Simulation summary

zinc-blende InP [F-43m], Se on P's site, charge +1, atom: P with 4 In at 2.53 to 2.57 Å, 4.2 Å from the defect by PBEsol ΔSCF on r2SCAN geometries (remark: such values missed their lab check, which had only other elements; one k-point can split like atoms by about 0.3 eV) => P 2p core-level binding energy shift from the defect-free crystal 0.27 eV